First-principles data

[MS2] ordered In0.25Al0.75P (space group I-42m) (remark: doubtful: it includes the strain energy of another functional's geometry): formation energy = -0.62 eV per atom
[DFT (LDA)] Sn3ZrSe8 (space group P2/m): formation energy = -0.53 eV per atom
[DFT (PBEsol)] ZrTi2Ru3 (space group P4/mmm): formation energy = -0.68 eV per atom
[SG4] SrSeF6 (space group C2/m) (remark: doubtful: it includes the strain energy of another functional's geometry): formation energy = -2.48 eV per atom
[optB88-vdW] CuZnTiHf (space group P4mm) (remark: doubtful: it includes the strain energy of another functional's geometry): formation energy = -0.15 eV per atom
[MS1] ordered Hf0.5Ti1.5CN (space group Pmmm) (remark: doubtful: it includes the strain energy of another functional's geometry): formation energy = -1.35 eV per atom
[MS-B86bl] ZnK2GeCl6 (space group R3): formation energy = -1.35 eV per atom
[SCAN] HfTa2B6 (space group P6/mmm): formation energy = -0.76 eV per atom